Calculated properties

## Ba2InPaO6 in Fm-3m
r2SCAN results
Eg (r2SCAN, no SOC): 3.67 eV

## AuTe2Y in Cm
r2SCAN results
Eg (r2SCAN, no SOC): 0.81 eV

## peretaite (CaSb4O4(SO4)2(OH)2·2H2O)
r2SCAN results
Eg (r2SCAN, no SOC): 4.18 eV

## HfTeO5 in C2/c
r2SCAN results
Eg (r2SCAN, no SOC): 2.75 eV

## Hf7O15Sr in P1
r2SCAN results
Eg (r2SCAN, no SOC): 4.79 eV

## Cs2F12Ga3Tl in R-3m
r2SCAN results
Eg (r2SCAN, no SOC): 5.31 eV

## CeZnF6 in R-3
r2SCAN results
Eg (r2SCAN, no SOC): 2.44 eV

## Mg2VO3(PO4) in Cm
r2SCAN results
Eg (r2SCAN, no SOC): 3.39 eV

## K2SnSi6O15 in P-1
r2SCAN results
Eg (r2SCAN, no SOC): 5.17 eV

## CaLuCuSe2S in Cmcm
r2SCAN results
Eg (r2SCAN, no SOC): 1.38 eV

## C8H16F4O2Te in P-1
r2SCAN results
Eg (r2SCAN, no SOC): 4.77 eV

## AuScGeS3 in Cmcm
r2SCAN results
Eg (r2SCAN, no SOC): 0.76 eV

## Cs2ScBr5 in I4mm
r2SCAN results
Eg (r2SCAN, no SOC): 3.86 eV

## Nb2Ru3Si2 in R3m
r2SCAN results
Eg (r2SCAN, no SOC): 0.24 eV

## Cd2F7Rb2Tl in I4/mmm
r2SCAN results
Eg (r2SCAN, no SOC): 4.59 eV

## BrFOPb2 in Cmme
r2SCAN results
Eg (r2SCAN, no SOC): 2.72 eV